First-principles data

With HSE06, we obtain for WMoAl10 intermetallic in P312 (remark: without LO-TO splitting) an ω_max(Γ) of 418 1/cm.
With r2SCANh, we obtain for the strontium arsenide SrAs3 in C2/m a calculated Eg of 0.99 eV.
Calculations on CaAu2GaAl in I-4m2 with GGA-PBEsol yield a basal-plane resistivity scaling figure of merit (ρ0λ) of 9.046 10⁻¹⁶ Ω m², a ρλ along the c-axis of 13.21 10⁻¹⁶ Ω m² and a νH of 0.408.
Calculations on NbCu2 intermetallic in Immm with PET-OMat-S (machine-learned potential) (remark: doubtful: it relaxed to a cell whose proportions differ from the given one's by over 8%) yield an atomic volume of 14.0 Å³/atom.
Calculations on the magnesium cadmium mercury telluride Mg2Cd2HgTe5 in R3m with GGA-PBEsol yield an elastic constant C13 of 26.86 GPa, an elastic constant C33 of 61.93 GPa, an elastic constant C44 of 11.06 GPa, a νH of 0.352, an isotropic aggregate VP of 3.228 km s⁻¹ and a S-wave velocity of the polycrystalline material of 1.544 km s⁻¹.
With GGA-PBEsol, we obtain for the indium aluminum arsenide In3Al2As5 in R3m (external pressure of 1 GPa) a lowest zone-centre optic mode frequency (negative when imaginary) of 32.31 1/cm.
Calculations on the zinc cadmium gallium oxide ZnCdGa4O8 in F-43m with DD-RSH-CAM yield a calculated Eg of 4.95 eV.
Calculations on Pt2NiGa intermetallic in P4/mmm (+6.75% shear, axes [001] and [100]) with optB88-vdW yield a net magnetic moment μ of 0.12 μB per atom.